DFT results

Formula & Space group & System & Theory & Remark & Result \\
\hline
m-HfO₂ & - & Nb–F complex (Nb_Hf–Fᵢ), charge -1, spin 1/2, about C1 symmetry, nucleus: O with 2 Hf at 2.04 to 2.05 Å and 1 Nb at 2.09 Å, 2.09 Å from the atom with the most spin & hybrid DFT (HSE06) & - & ¹⁷O HFC principal value A_ii (lowest in magnitude) 4.51 MHz; ¹⁷O A-tensor eigenvalue of intermediate magnitude 5.64 MHz; largest-magnitude principal value of the ¹⁷O hyperfine tensor -6.53 MHz; core correction A_1c to the ¹⁷O Fermi-contact hyperfine coupling 1.41 MHz \\
H₃O⁺-assisted cleavage of the Ge–N bond in GeF₃-NHGe(OH)₃ (a model cluster for the oxidized germanium nitride surface) by HF in water & - & reactants plus 3 explicit H2O, preformed etchant complex conc. 1 M, associative mechanism, alt. to lowest path found & ωB97M-V/SMD//B3LYP-D4 & this method missed its lab check; rough, as a constrained structure stands in for a saddle & ΔG‡ at 25 °C (maximum rise in G from the reactants or any prior minimum) 50.9 kJ mol⁻¹ \\
amorphous InGaZnO₄ with a surface OH density of 6.9 nm⁻² & - & band of the Ga-O stretch of OH bonded to Ga (one mode per cell) at the reacting site after the step O-SiH2(NHtBu)* + H2O → O-SiH2(OH)* + tBuNH2 (earlier: SiH2(NHtBu)2 binds at O-H and loses NHtBu as tBuNH2), 1.2 nm² per periodic cell & rev-vdW-DF2 & such values missed their lab check in r2SCAN+rVV10; one small patch, and a learned potential made the glass; the product may have lower forms & band position (harmonic approximation) 593 1/cm \\
elementary step CH₃(ads) → CH₂(ads) + H(ads) on CoAl(110) terminated by both Al and Co, at CH₃ precoverage of 7.7 nm⁻² & - & slab cell with a surface area of 0.91 nm² & rev-vdW-DF2 & this method missed its lab check on clean surfaces' barriers & E_a of the reverse step, with the products adsorbed apart as the reference 0.34 eV; change in apparent activation energy relative to the clean surface, both measured from the gas phase 1.12 eV \\
gaseous SbCl3(NHMe2)⁻ & - & doublet, anion of: trichloro(dimethylamine)antimony & ωB97X-D3(BJ) & - & length of the shortest bond between central Sb and ligand Cl 2.504 Å; longest Sb–Cl distance from the central atom to a ligand 2.705 Å; d(Sb–N) 2.597 Å; smallest angle between two Sb–Cl bonds at the same Sb atom 99 deg; ∠(Cl–Sb–Cl)_max 154 deg; narrowest Cl–Sb–N angle 74 deg \\
acetic acid adsorbed on zinc-blende ZnS(110), with one H2S for each top Zn, a third of them split into SH and H & - & undissociated, 0.82 molecules/nm² & r2SCAN+rVV10 & - & total Bader charge summed over the adsorbate atoms, net of nuclear charge -0.02 e; shift in the local vacuum level above the surface upon adsorption -0.44 eV \\
CoSi & P213 & P trapped at a vacancy of Co, P next to 6 Co and 4 Si, one Si atom moved from its own site to a site of Co & r2SCAN+rVV10 on rescaled r2SCAN geometries & not checked against measurements & interstitial P–vacancy binding energy without zero-point correction (positive = attractive) 3.50 eV; P–vacancy binding energy (relative to interstitial P, positive for attraction, with r2SCAN ZPE correction) 3.51 eV \\
polar orthorhombic Hf₀.₅Zr₀.₅O₂ (space group 29) with cation-site Ba at 3.12% and compensating O vacancies on 1.56% of the O sublattice & - & (111) film, -1% biaxial strain, Zr₁₆Hf₁₅BaO₆₃ SQS cell, homogeneous polarization switching via Pbcm with O crossing the cation planes & r2SCAN+rVV10 & not checked against measurements & transition-state energy for polarization switching, relative to the initial polar state 136.3 meV per formula unit; reaction energy of polarization switching, E_final − E_initial, without dopant rearrangement -1.7 meV per formula unit; spontaneous polarisation along c, taken as half the switched charge 62.7 μC/cm2; spontaneous polarisation normal to the film surface, P_s,⊥ 36.9 μC/cm2 \\
α-cristobalite SiO2(101) with 4.9 single silanols per nm² & - & band of the O-H stretch of weakly hydrogen-bonded OH bonded to Si (one mode per cell) at the reacting site after the step O-H* + Mo(NMe2)4 → O-Mo(NMe2)3* + HNMe2, 1.6 nm² cell & r2SCAN+rVV10 & the product may have lower forms & mean bond length ⟨r⟩ of the stretching bonds 0.967 Å; bond-projected interatomic force constant in Cartesian coordinates 47.8 eV/Å²; d(H···O) 2.33 Å \\
luzonite Ga₀.₇₅Al₀.₂₅As & - & P interstitial (Pᵢ), ordered phase of the alloy & DD-RSH-CAM & a lower state may be missing; a charge may not be stable; this method missed its lab check & (+/0) CTL above the VBM 0.90 eV; (+/0) CTL below the CBM 0.99 eV; (0/-) CTL above the VBM 1.01 eV; (0/-) CTL below the CBM 0.88 eV \\
β-Ga₂O₃(010) slab with a fluorinated surface holding 11.6 F per nm² & - & ligand transfer F* + CCl4 → Cl* + CFCl3, which hands Cl to a top Ga atom (originally bonded to 3 F and 2 O), 1.37 nm² slab cell & ωB97M-V//r2SCAN+rVV10 & not checked against measurements; the ligand ends on another atom; the surface is metastable, as it has a lower form & ΔE_rxn from the most strongly bound state found to the separated products 0.61 eV \\
an extra Zr atom in amorphous Ti38B25N37 & - & relaxed from the largest voids, mean over sites & DFT (r2SCAN) & not checked against measurements; a learned potential made the glass & solution energy relative to bulk Zr -1.26 eV \\
tetragonal SrTiO₃ & I4/mcm, tetragonal & Tc incorporated on the Ti sublattice (Tc_Ti), charge +1, spin 1, about C1 symmetry, nucleus: Tc with 6 O at 1.89 to 2.01 Å, part of the defect and with the most spin & PBEsol on HSE06 geometries & some of the distortion may be the host's own & atomic spin population (Voronoi partitioning) 1.196 electrons \\
a single Mo adatom on Cu(100) with W in a quarter of its top layer & - & - & DFT-PBEsol & a lower site may have been missed; the adatom is metastable, as it's lower once it enters or rearranges the surface; the adatom is partly embedded, or the surface buckles under it; probably depends on the cell's size; the added element's arrangement is assumed & exchange-reaction energy with a surface atom 0.209 eV \\
the reaction H2O2* → OOH* + H* on Mo(110) precovered with 2.3 (EtCp) per nm² & - & 1.75 nm² cell & rev-vdW-DF2 & this method missed its lab check on clean surfaces' barriers; only an estimate, as no saddle converged; the clean surface's cell may differ in width; the clean surface's value is doubtful; the top lies below the separated reactants or products & change in apparent activation energy relative to the clean surface, both measured from the gas phase 0.22 eV \\
reaction Rh(CH2CHCHCH2)(Cp)* → Rh(Cp)* + CH2CHCHCH2* on Rh(100) & - & - & harmonic transition-state theory on r2SCAN+rVV10//rev-vdW-DF2 & the same calculation in rev-vdW-DF2 missed its lab check on barriers; an adsorbate's ring lies on the surface, and has nearly left its metal; it probably has a faster way to split & 200 °C forward rate constant, log10(k/s⁻¹) 5.8; 300 °C forward rate constant, log10(k/s⁻¹) 7.0; 400 °C forward rate constant, log10(k/s⁻¹) 7.9 \\
the reaction Si2H6* + I* → SiH3SiH2* + HI* on Mo/Si-terminated tetragonal MoSi2(110) & - & - & optB88-vdW//rev-vdW-DF2 & the same calculation in rev-vdW-DF2 missed its lab check; an adsorbate has partly split & E_a relative to separately adsorbed reactants 1.16 eV \\
cubic ordered Mg₀.₂₅Zn₀.₇₅Se & P4̄3m, cubic & W incorporated on the Zn sublattice (W_Zn), chemically ordered alloy, growth conditions giving the lowest formation energy, Δμ(W) = 0 eV, Δμ(Zn) = -0.79 eV with respect to elemental W and Zn & r2SCAN with HSE06 band edges & an unsure finite-size correction; not checked against measurements & formation energy at the VBM for charge state +4 0.99 eV; formation energy at the VBM for charge state +3 0.69 eV \\
H₂O* → OH* + H* on Ru(0001) with 1.3 1,5-cyclooctadiene molecules per nm² preadsorbed & - & 1.59 nm² cell, cod: 1,5-cyclooctadiene & harmonic transition-state theory on r2SCAN+rVV10//rev-vdW-DF2 & the same calculation in rev-vdW-DF2 missed its lab check on clean surfaces' barriers & 200 °C forward rate constant, log10(k/s⁻¹) 6.8; 300 °C forward rate constant, log10(k/s⁻¹) 7.8; 400 °C forward rate constant, log10(k/s⁻¹) 8.5; base-10 logarithm of the per-site reverse rate constant in s⁻¹ at 300 °C and unit coverages 2.8 \\
amorphous In-Ga-Zn oxide (In:Ga:Zn = 1:3:6) & - & O atom (bonded to 1 Ga and 3 Zn; 3.90 Å from the defect) at an O vacancy (charge 0; the missing O was bonded to 1 Ga and 3 Zn; nearest metals Ga at 1.4 Å, Zn at 1.7 Å, Zn at 1.8 Å, Zn at 2.5 Å and Zn at 3.5 Å) & LAK on r2SCAN geometries & such values missed their lab check; a learned potential made the glass; the sign means little, as η is near 1 & electric quadrupole coupling constant C_Q of the O-17 nucleus -2.69 MHz \\
V_O + 2H defect close to the Al₂O₃/GaN(0001) interface & - & amorphous Al₂O₃ on GaN(0001) (Ga face), interface no. 1, 1.1 Å from the interface into the Al₂O₃ & hybrid DFT (HSE06) & one site in one model; shallow levels aren't counted; the passivant doesn't stay bonded at the defect; includes a wider rearrangement of the stack & charge state with minimum formation energy at the GaN VBM 4 e; equilibrium charge state with E_F at the conduction band edge of GaN 0.00 e \\
MgO & - & Ti–vacancy complex (Ti_Mg–V_Mg), charge 0, atom: O with 1 Ti at 1.89 Å and 4 Mg at 2.05 to 2.25 Å, 1.9 Å from the defect & PBEsol ΔSCF on r2SCAN geometries & such values missed their lab check & E_B(O 1s) − E_B(O 1s, perfect crystal) 0.29 eV \\
ordered Hf₀.₅Zr₀.₅O₂ & Pc, monoclinic & Al–Ta complex (Al_Zr–Ta_Hf), polar orthorhombic phase, Hf and Zr in alternate (001) planes, charge +1, spin 1/2, about C1 symmetry, nucleus: Zr with 7 O at 2.04 to 2.30 Å, 3.67 Å from the atom with the most spin & hybrid DFT (HSE06) & a lower, rearranged state exists & atomic spin population (Voronoi partitioning) -0.001 electrons; integrated d spin density inside the atomic PAW sphere -0.001 electrons \\
single titanium atom on the (110) face of silver & - & - & DFT-PBEsol & the same calculation in r2SCAN+rVV10 missed its lab check on metal adatoms; the adatom is metastable, as it's lower once it enters or rearranges the surface & adsorption energy referenced to the isolated gas-phase atom (negative if bound) -3.875 eV \\
amorphous oxide of Ga and Zn in the atomic ratio 2:1 & - & O atom (bonded to 2 Ga and 1 Zn; 3.21 Å from the defect) at an O vacancy (charge 0; the missing O was bonded to 3 Ga; nearest metals Ga at 1.3 Å, Ga at 1.8 Å, Ga at 2.9 Å, Zn at 3.4 Å and Ga at 3.5 Å) & HSE06 on r2SCAN geometries & such values missed their lab check; a learned potential made the glass; includes a lasting rearrangement of the glass & electric quadrupole coupling constant C_Q of the O-17 nucleus 5.91 MHz \\
amorphous oxide of Ga and Zn in the atomic ratio 1:1 & - & Ga atom (neighbours O at 1.82, 1.85 and 1.86 Å; H at 1.65 Å; nearest metal Zn at 3.03 Å; 1.65 Å from the defect) at an O vacancy holding one H (charge +1; as H on metal; the missing O was bonded to 2 Ga and 1 Zn; nearest metals Zn at 1.9 Å, Ga at 2.0 Å, Ga at 3.1 Å, Zn at 3.3 Å and Zn at 3.5 Å) & DFT (r2SCAN) & such values missed their lab check; a learned potential made the glass & ⁷¹Ga quadrupole coupling constant (C_Q) -9.1 MHz; quadrupolar asymmetry 0.35 \\
reaction H2* + Cl* → HCl* + H* on Al-terminated Al3Ta(110) precovered with 8.6 Cl per nm² & - & slab cell with a surface area of 1.4 nm² & RPBE//rev-vdW-DF2 & not checked against measurements; the surface itself rearranges; an adsorbed state may be short-lived; the layer rearranges into a lower form than its reference; the layer has a lower arrangement that the search missed; may include a further rebuilding of the surface & ΔE_r (each adsorbed species calculated separately) -0.13 eV \\
amorphous In-Ga-Zn oxide (In:Ga:Zn = 1:2:1) & - & Ga atom (bonded to 5 O; 3.33 Å from the defect) at an O vacancy holding two H (charge +2; as one H on metal and a hydroxyl; the missing O was bonded to 2 In, 1 Ga and 1 Zn; nearest metals Zn at 2.0 Å, In at 2.2 Å, In at 2.3 Å, Ga at 2.5 Å and In at 3.4 Å) & DFT (r2SCAN) & not checked against measurements; a learned potential made the glass; without the cell's charged background, about 0.2 eV higher per unit of positive charge; with the core hole its sign may differ & Ga 1s BE shift (initial state only) vs. mean Ga BE of the defect-free film 0.04 eV; initial-state Ga 1s core-level binding energy shift relative to the same atom in the defect-free structure 0.17 eV \\
GaAs & - & O–Si complex (O_As–Si_Ga), charge -1, spin 1/2, about Cs symmetry, nucleus: Si with 1 O at 1.60 Å and 3 As at 2.37 to 2.50 Å, part of the defect, 3.8 Å from the atom with the most spin & r2SCAN on HSE06 geometries & this charge is never the stable one & atomic spin population (Voronoi partitioning) 0.002 electrons \\
gaseous Ir(PF3)4 & - & - & ωB97M-V//ωB97X-D3(BJ) & - & ground-state multiplicity 2 \\
WOF₄* → WF₄* + O* on Si-terminated tetragonal WSi₂(112) with 14.5 preadsorbed Si atoms/nm² & - & slab cell with a surface area of 1.24 nm² & harmonic transition-state theory on rev-vdW-DF2 & this method missed its lab check on clean surfaces' barriers; the search may have missed a lower arrangement of the layer; only an estimate, as no saddle converged; may be too fast, as any rise to the separated fragments isn't counted & log10 of the reactive sticking probability at 300 °C -2.8 \\
otherwise H-covered InN(0001) & - & reaction H2(g) + C2H5* → H* + C2H6(g) (exchange with a surface group; the molecule's H atom bonds to the surface group's C atom, and the rest of the molecule stays on the surface) at a surface In atom, H on three top atoms in four, a neighbouring In bears H, 1.30 nm² cell & transition-state theory on r2SCAN+rVV10 & not checked against measurements & log10 of the rate in s⁻¹ per unoccupied site for gas-phase reactant at 1 Torr crossing the barrier at 400 °C -2.5; log10 of the rate in s⁻¹ per unoccupied site for gas-phase reactant at 1 Torr crossing the barrier at 550 °C -1.4; log10 of the rate in s⁻¹ per unoccupied site for gas-phase reactant at 1 Torr crossing the barrier at 700 °C -0.6 \\